Computed values

Compound; Space group; System; Theory; Total spin moment per cell [Bohr magnetons]; Maximum local spin moment [Bohr magnetons]
rhombohedral MnCr2SnO6; R3; Bi replacing Mn, on 1 of 4 sublattice sites; r²SCAN; 10; 4.285